Calculated properties

With r2SCAN+rVV10, we obtain for C12H8Br2N4Ni in P-1 a mean Bader basin volume (Ni) of 10.3 Å³, a mean Bader basin volume (C) of 10.6 Å³, a mean Bader basin volume (N) of 17.8 Å³, a mean Bader basin volume (H) of 5.9 Å³ and a mean Bader basin volume (Br) of 32.9 Å³.
Calculations on orthorhombic C$_4$H$_6$CuO$_5$ in Pmn2$_1$, No. 31 with r2SCAN+rVV10 yield a mean Bader basin volume (Cu) of 10.0 Å³, a mean Bader basin volume (H) of 4.5 Å³, a mean Bader basin volume (C) of 6.8 Å³ and a mean Bader basin volume (O) of 15.0 Å³.
Calculations on monoclinic Pd$_2$CuAu$_2$ in C2/m, No. 12 with DFT-r2SCAN yield a mean Bader basin volume (Pd) of 15.3 Å³, a mean Bader basin volume (Cu) of 11.4 Å³ and a mean Bader basin volume (Au) of 17.4 Å³.
Calculations on monoclinic C$_2$H$_6$GaI$_3$Se in P2$_1$/c, No. 14 with r2SCAN+rVV10 yield a mean Bader basin volume (Ga) of 15.1 Å³, a mean Bader basin volume (C) of 11.8 Å³, a mean Bader basin volume (H) of 6.8 Å³, a mean Bader basin volume (Se) of 26.4 Å³ and a mean Bader basin volume (I) of 52.4 Å³.
Calculations on triclinic C$_{20}$H$_{34}$N$_4$O$_{18}$U$_2$ in P$\bar{1}$, No. 2 with r2SCAN+rVV10 yield a mean Bader basin volume (N) of 9.2 Å³, a mean Bader basin volume (H) of 5.3 Å³, a mean Bader basin volume (U) of 14.6 Å³, a mean Bader basin volume (C) of 6.8 Å³ and a mean Bader basin volume (O) of 17.0 Å³.
Calculations on tetragonal Zr$_2$RuPdSb$_2$ in I$\bar{4}$2d, No. 122 with DFT-r2SCAN yield a mean Bader basin volume (Zr) of 15.2 Å³, a mean Bader basin volume (Ru) of 21.9 Å³, a mean Bader basin volume (Pd) of 21.8 Å³ and a mean Bader basin volume (Sb) of 26.4 Å³.
Calculations on monoclinic LiYSiO$_4$ in P2$_1$/c, No. 14 with DFT-r2SCAN yield a mean Bader basin volume (Li) of 3.2 Å³, a mean Bader basin volume (Y) of 12.5 Å³, a mean Bader basin volume (Si) of 2.8 Å³ and a mean Bader basin volume (O) of 16.1 Å³.
With DFT-r2SCAN, we obtain for orthorhombic LaMg$_5$Sn$_2$ in Immm, No. 71 a mean Bader basin volume (La) of 28.5 Å³, a mean Bader basin volume (Mg) of 11.5 Å³ and a mean Bader basin volume (Sn) of 54.2 Å³.
Calculations on orthorhombic C$_3$H$_7$NO$_2$ in P2$_1$2$_1$2$_1$, No. 19 with r2SCAN+rVV10 yield a mean Bader basin volume (C) of 7.5 Å³, a mean Bader basin volume (H) of 4.9 Å³, a mean Bader basin volume (O) of 17.7 Å³ and a mean Bader basin volume (N) of 10.5 Å³.
Calculations on orthorhombic HfTaMo in Amm2, No. 38 with DFT-r2SCAN yield a mean Bader basin volume (Hf) of 15.7 Å³, a mean Bader basin volume (Ta) of 20.1 Å³ and a mean Bader basin volume (Mo) of 20.6 Å³.
Calculations on NpHfN2Te in P21/m with DFT-r2SCAN yield a mean Bader basin volume (Np) of 19.0 Å³, a mean Bader basin volume (Hf) of 12.6 Å³, a mean Bader basin volume (N) of 13.4 Å³ and a mean Bader basin volume (Te) of 39.3 Å³.
With DFT-r2SCAN, we obtain for tetragonal Pd$_5$CdAl$_4$ in P4/mmm, No. 123 a mean Bader basin volume (Pd) of 21.1 Å³, a mean Bader basin volume (Cd) of 16.6 Å³ and a mean Bader basin volume (Al) of 6.4 Å³.